{"compound": "amorphous Ga-Zn-O with Ga:Zn = 5:1", "system": "O atom (bonded to 3 Ga; 3.41 Å from the defect) at interstitial H (charge -1; as H on metal; nearest metals Ga at 1.5 Å, Zn at 2.1 Å, Ga at 2.5 Å, Ga at 2.8 Å and Ga at 2.9 Å)", "method": "DFT (r2SCAN)", "remark": "such values missed their lab check; a learned potential made the glass; usually not the lowest form at this charge", "C_Q (e²qQ/h) of ¹⁷O [MHz]": 3.52, "η_Q": 0.66}
{"compound": "amorphous In-Ga-Zn-O (In:Ga:Zn = 2:1:3)", "system": "O atom (bonded to 1 In, 1 Ga and 2 Zn; 2.84 Å from the defect) at an O vacancy holding one H (charge -1; as H on metal; the missing O was bonded to 2 In and 2 Zn; nearest metals In at 1.4 Å, In at 2.3 Å, Zn at 2.4 Å, Zn at 3.1 Å and Zn at 3.1 Å)", "method": "LAK on r2SCAN geometries", "remark": "such values missed their lab check; a learned potential made the glass; it may ionize in a larger cell; metals trap two of the electrons, and in HSE06 such forms are almost never as stable as charge +1; the sign means little, as η is near 1", "C_Q (e²qQ/h) of ¹⁷O [MHz]": -2.31}